Calculated properties

When InPt3 (I4/mmm, #139) is calculated with LDA+SOC, the mean density of states in a window of roughly ±0.2 eV centred on EF is 0.780 states/eV per atom and the mean Fermi velocity ⟨vF⟩ is 3.128 10⁵ m/s.
We ran PBEsol on Pb5Se4Te (P-6m2, #187) and found that its hole effective mass (harmonic mean over directions) is 0.286 mₑ and its energy per atom referenced to the P3m1 atomic arrangement is -0.510 meV per atom.